Simulation summary

1. Pb$_{16}$Ti$_{15}$RuO$_{48}$ (#107): r2SCAN energy of formation -2.45 eV/atom
2. Zr$_3$N$_2$ (#167): r2SCAN elongation of the equilibrium shape 1.13, flatness of the equilibrium shape 1, mean surface energy of the equilibrium shape 2.023 J/m², formation energy of a 5 nm particle -1.346 eV per atom, sphericity of the equilibrium shape 0.94